Computed values

Ta4MoWFe2 (space group P4/mmm), (2+2) SL by r²SCAN (remark: doubtful) => orbital moment of the most magnetic element 0.087 Bohr magnetons